In3AsSe6 (#2) / DFT (r2SCAN) / bulk modulus K 20 GPa
Sc2Ni3Ir (#166) / DFT (r2SCAN) / bulk modulus K 177 GPa
ScZr15Si16 (#8) / DFT (r2SCAN) / bulk modulus K 146 GPa
Ca2Rh2Zn (#71) / DFT (r2SCAN) / bulk modulus K 82 GPa